DFT results

MgCd2S2Te in P3m1, +4.5% biaxial strain in the (0001) plane / DFT-HSE06 (remark: without LO-TO splitting) / maximum zone-center phonon frequency (no LO-TO splitting) 296 cm-1
cubic intermetallic NiSn2 in Fm-3m, cubic / DFT-PBEsol (remark: without LO-TO splitting) / maximum zone-center phonon frequency (no LO-TO splitting) 167 cm-1
rhombohedral niobium aluminum carbide Nb2AlC in R-3m, rhombohedral, (0001) biaxial strain, ε = -1.5% / DFT-r2SCAN (remark: without LO-TO splitting) / maximum zone-center phonon frequency (no LO-TO splitting) 662 cm-1
tetragonal intermetallic TiPd2 in I4/mmm, tetragonal, -1% uniaxial strain parallel to [001] / PET-MAD-S 1.6 (machine-learned potential) (remark: without LO-TO splitting) / maximum zone-center phonon frequency (no LO-TO splitting) 217 cm-1
orthorhombic intermetallic Hf3Ti2In in Cmmm, orthorhombic, external pressure of 3 GPa / DFT-PBEsol (remark: without LO-TO splitting) / maximum zone-center phonon frequency (no LO-TO splitting) 224 cm-1
orthorhombic barium tin oxide Ba3Sn2O7 in Cmmm, orthorhombic, +2% biaxial strain in (001), no Poisson relaxation / DFT-PBEsol (remark: without LO-TO splitting) / maximum zone-center phonon frequency (no LO-TO splitting) 676 cm-1
Hg2InAlI4 in P1, +1.5% biaxial strain in the (001) plane / DFT-HSE06 (remark: without LO-TO splitting) / maximum zone-center phonon frequency (no LO-TO splitting) 337 cm-1
orthorhombic cobalt phosphosulphide (CoPS) in Pmn21, orthorhombic, +1% uniaxial strain parallel to [100] / DFT-r2SCAN (remark: without LO-TO splitting) / maximum zone-center phonon frequency (no LO-TO splitting) 470 cm-1
BaMgO2 in P3121 / DFT-r2SCAN (remark: without LO-TO splitting) / maximum zone-center phonon frequency (no LO-TO splitting) 637 cm-1
tetragonal CaPd2PSb in I4mm, tetragonal / MACE-MPA-0 (machine-learned potential) (remark: without LO-TO splitting) / maximum zone-center phonon frequency (no LO-TO splitting) 246 cm-1
TiNbAl in P63/mmc, +1.2% shear strain between [11-20] and [1-100] / DFT-HSE06 (remark: without LO-TO splitting) / maximum zone-center phonon frequency (no LO-TO splitting) 367 cm-1
rhombohedral In3Al2P3Sb2 in R3m, rhombohedral / SevenNet-0 (machine-learned potential) (remark: without LO-TO splitting) / maximum zone-center phonon frequency (no LO-TO splitting) 400 cm-1